Calculated properties

Task: estimate the r²SCAN-D4//ωB97X-D3(BJ) result for the gas-phase dissociative ionization e⁻ + SnCl3(OPh) → SnCl3 + OPh⁺ + 2 e⁻ (remark: not checked against measurements).
Answer: thermodynamic threshold (T = 0 K) 10.86 eV